## LiRhSe2 in P-3m1
DFT (r2SCAN) results
theoretical density: 6.16 g/cm3
formation energy ΔEcp relative to the most competing phases: -11 meV/atom
cohesive energy: 3.89 eV per atom

## Na3Hg6Sn4F23 in C2
DFT (r2SCAN) results
theoretical density: 5.65 g/cm3
formation energy ΔEcp relative to the most competing phases: 52 meV/atom
cohesive energy: 3.40 eV per atom